r2SCAN+rVV10 predicts that a substitutionally disordered alloy of ZrSe1.5Te1.5 in P21/m has a ΔE_f of -1.01 eV per atom.
r2SCAN with HSE06 band edges gives a Hg-on-Ag antisite defect in tetragonal HgCuAgSiSe4 in I-4 (remark: further charges may be stable) a (+/0) thermodynamic transition level above the valence band edge of 0.84 eV and a (+/0) thermodynamic transition level below the conduction band edge of 0.01 eV.
DFT (r2SCAN) predicts that the (20-1) surface plane of B-type scandium oxide (top layer O, then O and 2 Sc) has a surface energy γ of 0.85 J m⁻².
DFT (r2SCAN) gives the (001) surface of Ba3Zr2O7 in I4/mmm (ending in O over Ba) a mean tensile surface stress (τ_11 + τ_22)/2 of 1.4 N/m.
DFT (r2SCAN) gives the (103) surface plane of tetragonal Sn2Mn2Ba in I4/mmm (top layer Mn, then Sn) a vertical relaxation of surface manganese (negative towards the centre of the slab) of -0.37 Å.
hybrid DFT (HSE06) predicts that Cr substituting for Mg in wurtz-stannite MgCu2SiSe4 has a (0/-) thermodynamic transition level above the valence band edge of 1.34 eV and a (0/-) thermodynamic transition level below the conduction band edge of 0.84 eV.
DFT (r2SCAN) predicts that an isolated Cr solute atom in T1-pentamolybdenum trisilicide (remark: it replaces Mo) has a ΔH_soln (at solute saturation) of 0.11 eV, a volume change ΔV of -3.8 Å³ per solute atom and a μ_solute of 1.3 μB.
hybrid DFT (HSE06) gives B substituting for Al next to a vacancy on the N sublattice in wurtzite aluminum nitride in P63mc (remark: B_Al–v_N(-3) can rearrange into a lower defect; B_Al–v_N can rearrange into a lower defect) a metastable (2-/3-) thermodynamic transition level above the valence band edge of 5.43 eV and a metastable (2-/3-) thermodynamic transition level below the conduction band edge of 0.17 eV.